Computed values

Zr4PbCdC2 in P-6m2 by LDA (remark: doubtful: it includes the strain energy of another functional's geometry) -> E_form -0.7 eV atom⁻¹
WPbCu₆S₈ in F4̄3m by SG4 -> E_form -0.3 eV atom⁻¹
MnMoCrV in P4₂/mmc by GGA-PBEsol -> E_form -0.1 eV atom⁻¹
Cd₅Se₄Te in R3m by GGA-PBEsol -> E_form -0.5 eV atom⁻¹
In₃AuZr₄ in P4/mmm by optPBE-vdW -> E_form -0.4 eV atom⁻¹
CuInSSe in C2/m by PET-OMAD-S (machine-learned potential) -> E_form -0.4 eV atom⁻¹
HgZnAg₂Pd₄ in P4/mmm by HSE06 -> E_form -0.4 eV atom⁻¹
Ni₂Ir₂Ge₃Si in Pm by PET-OMat-S (machine-learned potential) -> E_form -0.4 eV atom⁻¹
Hf₅Se₄ in I4/m by GGA-PBEsol -> E_form -1.0 eV atom⁻¹
SnV₁₂As₃ in Fm3̄ by r²SCAN -> E_form -0.4 eV atom⁻¹
Zn₄BeMgS₆ in Cm by GGA-PBEsol -> E_form -0.9 eV atom⁻¹
Sn₂Si₇C in R3m by HSE06 (remark: doubtful: it includes the strain energy of another functional's geometry) -> E_form 0.3 eV atom⁻¹
Pt₅Pd₄Fe₄ in I4/m by GGA-PBEsol -> E_form -0.1 eV atom⁻¹
SnSTe in Pmna by r2SCAN+rVV10 -> E_form -0.3 eV atom⁻¹
Ti₂GaCuSe₆ in R3 by MACE-MPA-0 (machine-learned potential) -> E_form -0.7 eV atom⁻¹
GaIn₂Zn₂Ge in P1 by GGA-PBEsol -> E_form 0.1 eV atom⁻¹